Relaxed structures from a DFT study of these cases:
- C on O's site with added H near the interface of amorphous SiO2 on amorphous InGaZnO4
- C on O's site near the interface of amorphous SiO2 on amorphous InGaZnO4

They can include metastable forms and reference structures, such as a clean host or a free molecule. Learned potentials proposed many of the starting structures, and made any amorphous part.

A periodic cell (CGa20HIn20O149Si35Zn20, charge +4, net moment 1 μB), relaxed in HSE06:
246
Lattice="11 0 0 0 11 0 0 0 26.3236" pbc="T T T"
Si 9.335 10.061 0.112
O 4.757 10.289 0.077
O 7.645 9.95 0.238
O 6.756 1.893 0.38
Zn 8.914 2.125 0.417
O 9.812 0.518 0.451
Zn 0.462 5.821 0.534
O 1.604 7.479 0.498
O 4.69 3.733 0.551
Ga 6.294 0.158 0.696
O 2.194 2.478 0.716
O 2.123 10.388 0.799
In 5.42 5.784 0.862
O 9.552 6.041 0.977
O 6.624 7.471 1.121
O 10.036 9.028 1.184
In 8.596 7.603 1.792
Ga 0.983 8.743 1.836
Zn 3.081 3.843 1.926
O 9.193 3.191 2.041
In 1.931 0.978 2.152
O 1.133 4.726 2.153
O 6.07 10.845 2.488
Zn 4.635 9.424 2.638
O 4.389 5.414 2.68
Ga 10.788 3.588 2.789
O 2.797 8.476 2.819
O 0.12 7.48 3.076
O 0.791 10.26 3.117
Zn 7.939 2.398 3.172
O 6.119 2.863 3.279
O 0.572 2.034 3.374
O 3.52 10.976 3.352
O 3.241 2.591 3.481
O 8.217 8.535 3.632
Zn 3.752 7.016 3.717
Ga 5.607 4.535 3.804
Zn 0.946 5.887 3.791
Zn 7.465 10.301 3.778
O 7.071 5.645 3.915
In 5.058 1.243 3.992
Ga 2.288 9.821 4.124
O 8.597 0.87 4.17
O 5.2 8.285 4.249
O 10.434 4.467 4.466
In 10.668 0.595 4.576
In 10.029 8.103 4.696
Zn 6.906 7.438 4.785
O 2.488 6.151 4.963
Ga 2.574 2.169 5.147
In 8.501 4.92 5.239
O 6.272 10.974 5.269
O 1.722 0.568 5.464
O 4.867 4.638 5.514
O 10.515 9.814 5.625
O 2.696 9.039 5.702
O 7.353 3.26 5.8
O 8.711 6.916 5.845
O 4.262 1.854 5.935
Zn 5.129 9.4 5.917
O 0.275 7.04 6.131
Zn 10.854 3.514 6.225
Ga 3.195 4.949 6.249
In 7.847 1.22 6.266
O 1.885 3.53 6.317
O 10.035 1.729 6.377
Ga 1.996 7.529 6.485
Ga 5.739 3.581 6.806
O 6.272 8 6.898
O 9.482 4.699 7.238
In 2.098 10.474 7.273
O 3.251 6.426 7.426
Ga 10.063 6.512 7.402
Zn 10.024 10.188 7.382
O 8.16 10.424 7.495
O 4.337 10.173 7.569
Ga 4.562 1.004 7.651
O 6.184 1.896 7.675
O 3.997 3.899 7.889
Zn 5.267 6.648 7.871
O 6.498 4.924 8.006
Ga 7.517 8.781 7.99
O 1.674 8.583 8.147
O 2.79 1.264 8.292
Zn 10.345 1.681 8.419
Ga 2.377 3.048 8.363
O 0.356 10.977 8.432
O 8.926 7.582 8.518
Ga 8.111 4.096 8.56
O 8.495 2.286 8.669
O 0.574 3.202 8.827
O 0.477 6.137 8.765
In 2.361 7.03 9.406
Ga 6.828 1.605 9.505
O 4.543 7.655 9.486
O 5.078 0.754 9.659
Ga 10.94 4.681 9.717
In 4.852 9.688 9.744
Zn 4.824 4.066 9.758
O 6.984 9.052 9.763
O 9.092 5.013 9.897
Zn 0.847 9.676 9.949
O 3.082 3.115 10.241
Ga 8.57 6.781 10.154
O 6.562 3.327 10.274
O 2.769 10.127 10.482
O 3.654 5.63 10.628
In 3.018 1.14 10.694
O 10.298 10.555 10.847
O 7.507 0.765 11.034
O 1.472 8.061 11.104
In 8.37 9.862 11.14
C 6.8 6.152 11.296
Ga 4.817 6.953 11.258
O 0.684 4.995 11.4
O 9.639 2.615 11.605
Zn 2.534 4.33 11.634
O 9.266 7.67 11.556
Ga 10.555 1.029 11.936
O 4.808 8.726 11.962
O 1.328 1.594 12.101
In 7.586 2.596 12.08
O 7.12 5.391 12.124
In 0.267 6.992 12.409
O 3.86 0.438 12.473
In 2.769 9.313 12.597
Zn 10.669 3.871 12.665
O 5.636 2.588 12.961
O 7.61 9.418 13.071
O 4.545 6.328 13.175
Si 4.883 1.199 13.444
O 9.893 0.055 13.459
O 2.933 4.427 13.549
O 10.182 5.565 13.582
O 2.08 7.095 13.551
Zn 8.632 7.871 13.571
Ga 5.747 9.236 13.577
H 5.277 6.815 13.719
O 10.501 8.431 13.792
O 5.992 0.117 13.866
O 1.364 10.334 13.86
Si 3.127 5.996 13.997
O 8.242 2.12 14.094
Zn 7.935 0.172 14.163
In 1.767 1.524 14.195
O 10.903 2.696 14.189
Si 10.824 9.938 14.235
O 6.282 7.561 14.352
O 4.029 9.282 14.492
O 3.923 1.855 14.599
In 4.827 3.755 14.632
Si 9.507 2.593 15.028
O 6.339 4.998 15.024
Si 9.718 5.509 15.138
O 8.469 6.604 15.17
Si 6.822 6.455 15.435
O 9.121 4.08 15.533
O 3.543 5.838 15.564
O 10.353 10.095 15.781
O 10.912 5.878 16.127
Si 4.034 9.605 16.109
O 1.661 1.761 16.17
O 9.705 1.608 16.28
O 5.392 10.438 16.356
O 7.875 10.866 16.4
O 2.759 10.424 16.62
Si 9.49 0.078 16.735
O 4.314 3.765 16.84
O 6.525 6.924 16.934
O 4.233 8.266 16.966
Si 3.488 5.199 17.08
Si 6.472 0.206 17.236
O 6.128 1.803 17.198
Si 2.321 0.853 17.296
O 1.971 4.955 17.502
Si 0.464 5.582 17.621
Si 5.258 7.382 17.848
Si 4.843 2.548 17.884
O 3.645 1.505 17.994
O 4.359 6.047 18.121
O 0.546 7.032 18.306
O 9.814 10.78 18.26
O 10.512 4.569 18.427
O 1.276 0.63 18.492
O 6.529 10.668 18.744
O 5.875 8.137 19.131
Si 10.834 0.656 19.198
O 10.093 2.086 19.25
O 5.292 3.226 19.258
O 2.604 8.124 19.568
Si 10.328 3.602 19.722
Si 1.164 7.404 19.744
Si 5.927 9.622 19.841
O 4.383 9.943 20.2
O 3.136 4.016 20.432
O 0.191 8.413 20.531
O 0.67 3.548 20.594
Si 4.722 3.894 20.625
O 1.382 6.042 20.561
O 0.032 0.026 20.653
O 9.114 4.135 20.661
O 5.277 5.4 20.819
Si 3.347 8.867 20.809
Si 1.78 4.579 21.082
O 6.746 9.734 21.211
Si 0.609 9.721 21.404
O 2.216 9.68 21.625
O 4.083 7.706 21.686
O 5.07 2.992 21.907
Si 5.012 6.429 22.042
Si 8.857 3.97 22.252
O 6.471 6.956 22.437
O 7.612 2.999 22.517
O 1.902 4.675 22.68
Si 6.824 10.352 22.732
O 6.14 0.815 22.806
O 8.914 8.005 22.832
O 10.936 9.682 22.849
Si 6.17 2.409 22.938
O 10.229 3.463 22.938
O 8.537 5.392 23.012
O 8.415 10.571 23.015
Si 7.859 6.863 23.209
O 4.343 5.559 23.26
Si 9.467 9.421 23.416
O 6.167 9.394 23.833
Si 2.917 5.041 23.865
O 5.801 2.86 24.464
Si 10.609 3.465 24.512
O 2.37 6.325 24.702
O 0.752 2.366 24.817
O 2.991 3.687 24.776
O 7.593 6.908 24.823
O 2.866 9.07 25.046
O 9.637 9.373 25.013
O 2.992 0.901 25.122
O 9.15 3.19 25.214
O 10.913 4.94 25.153
Si 2.264 2.357 25.407
In 8.732 5.264 25.599
In 6.211 8.437 25.591
Si 2.784 7.557 25.664
Si 3.167 10.452 25.87
Si 5.98 3.201 26.032
O 4.338 7.255 26.13
O 6.9 4.54 26.272

A periodic cell (CGa20HIn20O149Si35Zn20, charge +4, net moment 1 μB), relaxed in HSE06:
246
Lattice="11 0 0 0 11 0 0 0 26.3236" pbc="T T T"
Si 9.332 10.065 0.102
O 4.751 10.294 0.082
O 7.643 9.959 0.232
O 9.813 0.523 0.433
O 6.754 1.9 0.383
Zn 8.912 2.128 0.414
Zn 0.464 5.831 0.527
O 1.604 7.488 0.494
O 4.687 3.741 0.553
Ga 6.291 0.165 0.692
O 2.192 2.483 0.713
O 2.113 10.393 0.792
In 5.42 5.791 0.863
O 9.554 6.047 0.978
O 6.63 7.475 1.118
O 10.035 9.037 1.177
In 8.601 7.611 1.794
Ga 0.982 8.757 1.829
Zn 3.078 3.854 1.922
O 9.193 3.201 2.032
In 1.923 0.987 2.145
O 1.136 4.739 2.145
O 6.066 10.861 2.483
Zn 4.626 9.442 2.625
O 4.387 5.429 2.678
Ga 10.788 3.603 2.779
O 2.789 8.492 2.814
O 0.116 7.493 3.068
O 0.785 10.275 3.111
Zn 7.937 2.413 3.164
O 6.12 2.881 3.281
O 3.513 10.993 3.342
O 0.571 2.049 3.368
O 3.242 2.609 3.478
O 8.217 8.553 3.626
Zn 3.751 7.034 3.71
Ga 5.604 4.552 3.804
Zn 0.948 5.903 3.783
Zn 7.459 10.316 3.774
O 7.067 5.666 3.905
In 5.052 1.26 3.985
Ga 2.283 9.838 4.119
O 8.594 0.886 4.163
O 5.196 8.306 4.232
O 10.435 4.486 4.453
In 10.665 0.613 4.571
In 10.031 8.123 4.689
Zn 6.901 7.458 4.778
O 2.489 6.169 4.957
Ga 2.572 2.187 5.142
In 8.504 4.944 5.222
O 6.266 10.993 5.261
O 1.72 0.585 5.455
O 4.867 4.659 5.515
O 10.528 9.83 5.619
O 2.7 9.057 5.697
O 7.36 3.288 5.802
O 8.712 6.938 5.837
O 4.258 1.872 5.928
Zn 5.116 9.421 5.902
O 0.28 7.06 6.123
Zn 10.858 3.53 6.211
Ga 3.192 4.967 6.246
In 7.843 1.241 6.257
O 1.885 3.549 6.311
O 10.033 1.749 6.368
Ga 2 7.549 6.483
Ga 5.742 3.607 6.808
O 6.264 8.011 6.87
O 9.496 4.725 7.216
In 2.093 10.495 7.267
O 3.246 6.441 7.425
Ga 10.073 6.536 7.396
Zn 10.024 10.205 7.372
O 8.161 10.436 7.468
Ga 4.553 1.029 7.645
O 4.332 10.196 7.558
O 6.179 1.917 7.664
O 3.997 3.919 7.895
Zn 5.263 6.667 7.862
O 6.507 4.947 7.999
Ga 7.513 8.792 7.956
O 1.673 8.603 8.142
O 2.781 1.287 8.286
Zn 10.34 1.702 8.413
Ga 2.373 3.07 8.366
O 0.351 10.998 8.423
Ga 8.134 4.13 8.515
O 8.926 7.603 8.503
O 8.488 2.32 8.655
O 0.568 3.222 8.819
O 0.478 6.158 8.767
In 2.358 7.056 9.412
Ga 6.811 1.649 9.492
O 4.537 7.676 9.472
O 5.062 0.783 9.648
Ga 10.947 4.698 9.721
O 6.969 9.076 9.719
In 4.845 9.714 9.726
Zn 4.807 4.091 9.77
O 9.095 5.028 9.879
Zn 0.848 9.697 9.945
Ga 8.583 6.796 10.141
O 3.065 3.141 10.25
O 6.527 3.345 10.297
O 2.766 10.144 10.472
In 3.02 1.159 10.695
O 3.664 5.663 10.651
O 10.3 10.579 10.831
O 7.503 0.8 10.998
O 1.457 8.079 11.109
In 8.367 9.894 11.066
Ga 4.833 6.994 11.249
C 6.802 6.18 11.277
O 0.687 5.007 11.405
O 9.261 7.676 11.55
O 9.637 2.625 11.604
Zn 2.542 4.361 11.655
Ga 10.554 1.04 11.935
O 4.805 8.754 11.942
O 1.331 1.588 12.106
In 7.577 2.61 12.07
O 7.117 5.407 12.096
In 0.236 7.006 12.415
O 3.863 0.443 12.468
In 2.768 9.314 12.589
Zn 10.664 3.877 12.665
O 5.639 2.581 13.011
O 7.606 9.514 12.957
O 4.548 6.418 13.216
O 9.917 0.072 13.467
Si 4.875 1.183 13.464
O 2.085 7.088 13.524
O 2.982 4.438 13.569
O 10.175 5.554 13.59
Zn 8.555 7.945 13.597
Ga 5.749 9.225 13.565
H 5.355 6.097 13.695
O 10.452 8.429 13.798
O 5.972 0.104 13.907
O 1.362 10.306 13.864
Si 3.13 6.014 14.023
Zn 7.928 0.172 14.102
O 8.238 2.112 14.079
In 1.749 1.5 14.198
O 10.902 2.693 14.187
Si 10.816 9.93 14.237
O 6.565 7.767 14.417
O 4.03 9.266 14.491
O 3.902 1.826 14.618
In 4.816 3.711 14.679
O 6.205 5.202 14.803
Si 9.505 2.572 15.018
Si 9.734 5.475 15.152
O 8.513 6.561 15.272
Si 6.863 6.537 15.432
O 9.1 4.052 15.527
O 3.496 5.854 15.599
O 10.349 10.08 15.784
O 10.968 5.793 16.113
Si 4.031 9.595 16.106
O 1.641 1.742 16.171
O 9.698 1.59 16.271
O 5.373 10.442 16.379
O 7.868 10.852 16.406
O 2.753 10.41 16.622
Si 9.48 0.063 16.732
O 4.354 3.782 16.841
O 6.49 6.85 16.951
O 4.237 8.254 16.961
Si 3.479 5.197 17.103
Si 6.472 0.199 17.238
O 6.131 1.802 17.198
Si 2.313 0.84 17.294
O 1.982 4.893 17.548
Si 0.478 5.538 17.625
Si 4.849 2.539 17.89
Si 5.244 7.369 17.858
O 3.637 1.514 17.979
O 4.329 6.05 18.155
O 0.559 7.001 18.287
O 9.814 10.769 18.256
O 10.501 4.551 18.433
O 1.28 0.619 18.5
O 6.526 10.675 18.753
O 5.877 8.137 19.125
Si 10.831 0.642 19.196
O 10.09 2.071 19.255
O 5.286 3.216 19.265
O 2.6 8.116 19.555
Si 10.321 3.586 19.729
Si 1.163 7.39 19.727
Si 5.923 9.621 19.84
O 4.376 9.936 20.192
O 3.132 4.007 20.444
O 0.186 8.4 20.509
O 0.665 3.54 20.6
Si 4.718 3.885 20.633
O 1.381 6.034 20.555
O 0.023 0.011 20.651
O 9.104 4.119 20.663
O 5.279 5.39 20.82
Si 3.341 8.857 20.798
Si 1.774 4.573 21.085
O 6.736 9.73 21.212
Si 0.601 9.702 21.393
O 2.208 9.664 21.616
O 4.078 7.697 21.674
O 5.067 2.983 21.914
Si 5.008 6.424 22.038
Si 8.851 3.963 22.254
O 6.464 6.955 22.437
O 7.608 2.99 22.525
O 1.892 4.679 22.683
Si 6.821 10.347 22.732
O 6.136 0.809 22.814
O 8.906 7.999 22.826
O 10.932 9.659 22.84
Si 6.166 2.403 22.945
O 10.225 3.462 22.938
O 8.528 5.386 23.007
O 8.412 10.565 23.008
Si 7.852 6.857 23.206
O 4.337 5.556 23.256
Si 9.463 9.413 23.41
O 6.164 9.39 23.834
Si 2.912 5.043 23.864
O 5.795 2.859 24.468
Si 10.607 3.47 24.511
O 2.37 6.329 24.701
O 0.749 2.369 24.816
O 2.989 3.689 24.775
O 7.591 6.905 24.82
O 2.868 9.074 25.042
O 9.632 9.37 25.007
O 2.989 0.905 25.119
O 9.148 3.197 25.214
O 10.911 4.945 25.15
Si 2.261 2.36 25.404
In 8.731 5.268 25.604
In 6.214 8.437 25.591
Si 2.785 7.562 25.662
Si 3.164 10.456 25.868
Si 5.976 3.206 26.035
O 4.339 7.26 26.129
O 6.897 4.545 26.273

A periodic cell (CGa20HIn20O149Si35Zn20, charge +3), relaxed in HSE06:
246
Lattice="11 0 0 0 11 0 0 0 26.3236" pbc="T T T"
O 4.779 10.3 0.034
Si 9.331 10.062 0.115
O 7.641 9.953 0.233
O 9.798 0.525 0.437
O 6.745 1.896 0.37
Zn 8.894 2.133 0.465
O 4.681 3.744 0.544
O 1.593 7.489 0.509
Zn 0.457 5.818 0.555
Ga 6.294 0.162 0.704
O 2.2 2.485 0.719
O 2.161 10.415 0.809
In 5.414 5.789 0.871
O 9.547 6.042 0.984
O 6.631 7.467 1.122
O 10.027 9.031 1.191
In 8.6 7.599 1.82
Zn 3.072 3.85 1.939
Ga 0.974 8.728 1.876
O 9.162 3.189 2.086
In 1.952 0.987 2.171
O 1.116 4.721 2.162
O 6.067 10.824 2.487
O 4.38 5.41 2.682
Zn 4.633 9.404 2.681
Ga 10.77 3.583 2.811
O 2.778 8.465 2.838
O 0.088 7.468 3.092
O 0.796 10.261 3.11
O 6.088 2.853 3.236
Zn 7.927 2.42 3.272
O 0.556 2.023 3.369
O 3.532 10.954 3.375
O 3.217 2.56 3.468
O 8.211 8.526 3.65
Zn 3.729 7.003 3.742
Ga 5.611 4.526 3.798
Zn 0.913 5.871 3.819
Zn 7.463 10.291 3.791
O 7.074 5.631 3.928
In 5.065 1.231 4.003
O 8.598 0.848 4.187
Ga 2.275 9.825 4.151
O 5.191 8.259 4.263
O 10.424 4.47 4.479
In 10.669 0.586 4.582
In 10.012 8.079 4.737
Zn 6.902 7.421 4.819
O 2.464 6.129 4.969
Ga 2.575 2.158 5.155
In 8.488 4.918 5.294
O 6.27 10.958 5.272
O 1.737 0.545 5.456
O 4.855 4.611 5.495
O 10.56 9.796 5.62
O 7.344 3.209 5.715
O 2.678 9.007 5.711
O 4.266 1.85 5.93
O 8.68 6.918 5.873
Zn 5.139 9.386 5.932
O 0.246 7.017 6.169
In 7.868 1.197 6.3
O 1.884 3.516 6.31
Zn 10.852 3.519 6.251
Ga 3.196 4.936 6.255
O 10.056 1.719 6.369
Ga 1.973 7.507 6.513
Ga 5.748 3.554 6.777
O 6.274 7.989 6.899
O 9.473 4.674 7.248
In 2.114 10.45 7.282
O 3.258 6.415 7.417
Zn 10.05 10.148 7.381
Ga 10.061 6.481 7.48
O 8.189 10.363 7.458
O 4.328 10.166 7.561
Ga 4.57 0.993 7.655
O 6.193 1.875 7.654
O 4.001 3.889 7.878
O 6.522 4.91 7.925
Zn 5.275 6.633 7.872
Ga 7.542 8.728 8.005
O 1.674 8.562 8.163
O 2.799 1.257 8.286
Zn 10.363 1.659 8.415
Ga 2.389 3.039 8.371
O 0.372 10.958 8.422
O 8.498 2.224 8.625
Ga 8.069 4.05 8.64
O 8.909 7.526 8.584
O 0.591 3.173 8.829
O 0.525 6.091 8.76
In 2.394 7.014 9.428
Ga 6.841 1.558 9.508
O 4.554 7.644 9.471
O 5.093 0.741 9.65
Zn 4.824 4.091 9.745
Ga 10.958 4.653 9.729
O 6.97 9.12 9.741
In 4.843 9.67 9.76
O 9.134 4.952 9.897
Zn 0.848 9.661 9.951
O 6.6 3.336 10.146
O 3.103 3.111 10.243
Ga 8.437 6.684 10.241
O 2.771 10.129 10.473
O 3.668 5.632 10.621
In 3.016 1.136 10.696
O 10.299 10.574 10.822
O 7.538 0.822 11.076
O 1.476 8.067 11.099
In 8.374 9.873 11.105
Ga 4.949 6.904 11.246
C 6.795 6.082 11.275
O 0.71 5 11.401
O 9.294 7.657 11.548
O 9.671 2.648 11.582
Zn 2.559 4.35 11.629
Ga 10.548 1.048 11.915
In 7.609 2.762 12.031
O 4.792 8.719 11.956
O 1.329 1.598 12.087
O 7.021 5.18 12.075
In 0.24 7.006 12.381
O 3.865 0.454 12.469
In 2.766 9.264 12.591
Zn 10.705 3.881 12.667
O 5.649 2.608 12.912
O 7.603 9.438 13.025
O 4.527 6.326 13.218
O 9.902 0.071 13.44
Si 4.899 1.224 13.42
O 2.059 7.121 13.547
Zn 8.615 7.867 13.51
Ga 5.746 9.246 13.548
O 2.912 4.447 13.555
O 10.209 5.566 13.589
H 5.255 6.817 13.735
O 10.486 8.441 13.792
O 1.366 10.332 13.844
O 5.99 0.132 13.867
Zn 7.935 0.227 14.03
O 8.255 2.167 14.05
Si 3.1 6.02 14.007
In 1.787 1.52 14.17
O 10.918 2.699 14.186
Si 10.822 9.946 14.221
O 6.309 7.587 14.345
O 4.035 9.285 14.491
O 3.944 1.899 14.571
In 4.843 3.806 14.558
Si 9.511 2.61 15.008
O 6.331 5.024 15.08
Si 9.729 5.522 15.135
O 8.485 6.617 15.164
Si 6.838 6.487 15.432
O 9.134 4.092 15.534
O 3.488 5.871 15.581
O 10.358 10.118 15.769
O 1.669 1.759 16.146
O 10.922 5.879 16.136
Si 4.037 9.614 16.102
O 9.688 1.623 16.262
O 5.379 10.464 16.361
O 7.869 10.87 16.41
O 2.754 10.423 16.618
Si 9.479 0.091 16.714
O 4.309 3.778 16.821
O 6.546 6.972 16.933
O 4.235 8.282 16.973
Si 3.487 5.206 17.077
Si 6.474 0.22 17.231
O 6.136 1.82 17.2
Si 2.325 0.86 17.279
O 1.978 4.958 17.54
Si 0.469 5.585 17.627
Si 5.267 7.395 17.84
Si 4.841 2.566 17.858
O 3.649 1.515 17.977
O 4.376 6.054 18.109
O 9.822 10.796 18.24
O 0.542 7.037 18.311
O 10.512 4.58 18.443
O 1.284 0.655 18.484
O 6.517 10.683 18.745
O 5.867 8.146 19.138
Si 10.838 0.664 19.181
O 5.277 3.24 19.244
O 10.095 2.093 19.256
O 2.601 8.132 19.572
Si 10.326 3.607 19.731
Si 1.164 7.408 19.745
Si 5.922 9.634 19.838
O 4.38 9.953 20.21
O 3.128 4.008 20.451
O 0.189 8.411 20.538
O 0.035 0.025 20.635
O 0.662 3.556 20.613
Si 4.718 3.894 20.618
O 1.388 6.047 20.563
O 9.111 4.134 20.674
O 5.264 5.403 20.819
Si 3.345 8.873 20.812
Si 1.777 4.585 21.092
O 6.744 9.746 21.208
Si 0.604 9.726 21.4
O 2.211 9.683 21.629
O 4.08 7.712 21.69
O 5.08 2.988 21.895
Si 5.007 6.432 22.042
Si 8.855 3.969 22.265
O 6.472 6.951 22.429
O 7.613 2.994 22.529
O 1.893 4.697 22.689
Si 6.82 10.35 22.733
O 6.135 0.813 22.82
O 8.912 8.006 22.835
O 10.927 9.693 22.844
Si 6.167 2.409 22.941
O 10.22 3.461 22.96
O 8.532 5.393 23.019
O 8.41 10.572 23.018
Si 7.853 6.866 23.214
O 4.338 5.567 23.263
Si 9.464 9.424 23.421
O 6.17 9.376 23.822
Si 2.912 5.056 23.873
O 5.79 2.872 24.46
Si 10.604 3.466 24.535
O 2.369 6.341 24.712
O 0.752 2.37 24.825
O 2.985 3.698 24.777
O 7.585 6.912 24.824
O 9.639 9.373 25.015
O 2.998 0.916 25.111
O 2.859 9.082 25.053
O 9.153 3.192 25.249
O 10.912 4.946 25.162
Si 2.266 2.366 25.413
In 8.726 5.271 25.61
In 6.207 8.451 25.603
Si 2.776 7.572 25.68
Si 3.18 10.469 25.868
Si 5.972 3.207 26.032
O 4.33 7.269 26.147
O 6.893 4.546 26.27

A periodic cell (CGa20HIn20O149Si35Zn20, charge +3), relaxed in HSE06:
246
Lattice="11 0 0 0 11 0 0 0 26.3236" pbc="T T T"
O 4.77 10.304 0.043
Si 9.328 10.068 0.107
O 7.639 9.96 0.229
O 9.797 0.531 0.424
O 6.742 1.902 0.371
Zn 8.889 2.137 0.465
O 4.677 3.751 0.544
Zn 0.458 5.827 0.548
O 1.592 7.496 0.507
Ga 6.29 0.168 0.7
O 2.194 2.492 0.716
O 2.149 10.419 0.804
In 5.414 5.796 0.872
O 9.549 6.048 0.986
O 6.638 7.469 1.119
O 10.027 9.04 1.184
In 8.605 7.607 1.822
Zn 3.068 3.86 1.934
Ga 0.972 8.743 1.869
O 9.159 3.197 2.083
In 1.944 0.996 2.166
O 1.116 4.733 2.157
O 6.062 10.839 2.484
O 4.375 5.425 2.679
Zn 4.621 9.424 2.667
Ga 10.766 3.599 2.806
O 2.765 8.482 2.835
O 0.08 7.483 3.088
O 0.789 10.279 3.104
O 6.085 2.871 3.233
Zn 7.923 2.437 3.273
O 0.555 2.041 3.368
O 3.524 10.969 3.367
O 3.215 2.575 3.463
O 8.209 8.543 3.646
Zn 3.723 7.02 3.734
Ga 5.606 4.543 3.795
Zn 0.912 5.889 3.811
Zn 7.455 10.306 3.787
O 7.07 5.65 3.92
In 5.058 1.248 3.994
Ga 2.267 9.843 4.15
O 8.595 0.861 4.183
O 5.183 8.28 4.244
O 10.42 4.489 4.471
In 10.665 0.601 4.576
In 10.009 8.095 4.736
Zn 6.892 7.44 4.808
O 2.461 6.147 4.963
Ga 2.569 2.177 5.149
In 8.486 4.942 5.287
O 6.261 10.977 5.265
O 1.737 0.56 5.449
O 4.851 4.633 5.493
O 10.58 9.807 5.611
O 7.345 3.23 5.707
O 2.682 9.024 5.707
O 4.261 1.873 5.922
O 8.675 6.941 5.871
Zn 5.123 9.406 5.916
Zn 10.851 3.535 6.239
O 0.245 7.031 6.17
In 7.865 1.215 6.292
O 1.88 3.535 6.304
Ga 3.189 4.953 6.25
O 10.054 1.737 6.36
Ga 1.971 7.526 6.511
Ga 5.749 3.577 6.77
O 6.261 7.998 6.868
O 9.476 4.695 7.239
In 2.111 10.47 7.278
O 3.248 6.429 7.416
Zn 10.055 10.165 7.367
O 8.194 10.365 7.423
Ga 10.069 6.497 7.487
O 4.323 10.191 7.55
Ga 4.56 1.02 7.645
O 6.188 1.897 7.641
O 3.998 3.91 7.879
O 6.528 4.933 7.909
Zn 5.265 6.651 7.859
Ga 7.539 8.73 7.963
O 1.67 8.58 8.161
O 2.793 1.282 8.281
Zn 10.36 1.68 8.408
Ga 2.386 3.062 8.377
O 0.37 10.98 8.41
O 8.491 2.25 8.606
Ga 8.082 4.079 8.611
O 8.902 7.537 8.576
O 0.587 3.192 8.829
O 0.522 6.107 8.773
In 2.389 7.037 9.434
Ga 6.823 1.601 9.493
O 4.548 7.668 9.451
O 5.081 0.772 9.639
Zn 4.812 4.124 9.748
Ga 10.962 4.665 9.745
O 6.956 9.146 9.686
In 4.836 9.698 9.739
O 9.134 4.962 9.893
Zn 0.852 9.681 9.946
O 6.581 3.367 10.145
Ga 8.444 6.694 10.239
O 3.096 3.138 10.251
O 2.766 10.151 10.457
O 3.676 5.668 10.637
In 3.022 1.158 10.695
O 10.304 10.607 10.797
O 7.537 0.869 11.046
In 8.375 9.918 11.006
O 1.467 8.086 11.109
Ga 4.957 6.959 11.233
C 6.788 6.109 11.258
O 0.722 5.008 11.415
O 9.297 7.656 11.542
O 9.678 2.666 11.573
Zn 2.579 4.381 11.652
Ga 10.556 1.065 11.909
O 4.793 8.762 11.923
In 7.607 2.8 12.012
O 1.34 1.593 12.091
O 6.983 5.198 12.056
In 0.221 7.014 12.393
O 3.878 0.454 12.459
In 2.771 9.27 12.581
Zn 10.704 3.889 12.675
O 7.597 9.535 12.881
O 5.659 2.598 12.957
O 4.537 6.467 13.246
O 9.93 0.087 13.437
Si 4.903 1.203 13.434
O 2.07 7.104 13.526
Zn 8.552 7.946 13.498
Ga 5.758 9.233 13.528
O 3.002 4.461 13.572
O 10.194 5.557 13.598
H 5.354 6.144 13.69
O 10.444 8.44 13.792
O 1.367 10.306 13.847
O 5.983 0.116 13.905
Zn 7.933 0.245 13.902
O 8.257 2.168 14.021
Si 3.129 6.042 14.028
In 1.774 1.493 14.175
O 10.921 2.689 14.18
Si 10.816 9.938 14.219
O 6.617 7.779 14.37
O 4.05 9.269 14.487
O 3.934 1.855 14.591
In 4.846 3.74 14.628
O 6.214 5.222 14.855
Si 9.512 2.585 14.995
Si 9.748 5.485 15.155
O 8.537 6.569 15.296
Si 6.892 6.569 15.423
O 9.123 4.058 15.532
O 3.466 5.887 15.611
O 10.355 10.102 15.766
O 1.66 1.766 16.148
O 10.99 5.788 16.117
Si 4.036 9.613 16.095
O 9.678 1.596 16.246
O 5.365 10.466 16.389
O 7.864 10.843 16.444
O 2.751 10.43 16.599
Si 9.47 0.068 16.712
O 4.36 3.797 16.82
O 6.503 6.936 16.93
O 4.218 8.281 16.973
Si 3.491 5.211 17.095
Si 6.476 0.213 17.241
O 6.145 1.821 17.196
Si 2.324 0.862 17.272
O 2.002 4.904 17.578
Si 0.494 5.541 17.629
Si 5.247 7.4 17.844
Si 4.856 2.56 17.866
O 3.647 1.53 17.962
O 4.359 6.062 18.138
O 9.838 10.78 18.235
O 0.561 7.007 18.289
O 10.515 4.561 18.448
O 1.296 0.65 18.487
O 6.501 10.706 18.767
O 5.866 8.157 19.129
Si 10.845 0.651 19.176
O 10.098 2.079 19.255
O 5.278 3.236 19.252
O 2.599 8.121 19.564
Si 10.326 3.59 19.735
Si 1.162 7.395 19.728
Si 5.912 9.64 19.843
O 4.367 9.948 20.214
O 3.127 4.006 20.457
O 0.182 8.401 20.512
O 0.037 0.015 20.631
O 0.661 3.544 20.621
Si 4.715 3.889 20.626
O 1.38 6.039 20.557
O 9.107 4.117 20.672
O 5.27 5.395 20.824
Si 3.337 8.861 20.808
Si 1.772 4.58 21.094
O 6.732 9.74 21.214
Si 0.596 9.708 21.388
O 2.2 9.662 21.628
O 4.074 7.7 21.684
O 5.074 2.981 21.901
Si 5.005 6.427 22.043
Si 8.85 3.963 22.263
O 6.465 6.953 22.433
O 7.608 2.989 22.531
O 1.886 4.701 22.691
Si 6.814 10.348 22.736
O 6.129 0.81 22.827
O 8.904 8.002 22.829
O 10.919 9.676 22.832
Si 6.162 2.406 22.946
O 10.215 3.46 22.961
O 8.526 5.39 23.009
O 8.405 10.569 23.015
Si 7.849 6.861 23.211
O 4.335 5.562 23.264
Si 9.457 9.418 23.415
O 6.165 9.377 23.828
Si 2.907 5.057 23.874
O 5.785 2.873 24.463
Si 10.599 3.469 24.534
O 2.369 6.343 24.713
O 0.747 2.373 24.825
O 2.981 3.7 24.775
O 7.586 6.908 24.822
O 9.634 9.372 25.01
O 2.994 0.919 25.11
O 2.858 9.085 25.051
O 9.148 3.198 25.25
O 10.908 4.95 25.16
Si 2.261 2.368 25.411
In 8.724 5.273 25.616
In 6.211 8.449 25.604
Si 2.777 7.577 25.679
Si 3.175 10.472 25.867
Si 5.967 3.212 26.034
O 4.33 7.275 26.148
O 6.889 4.55 26.271
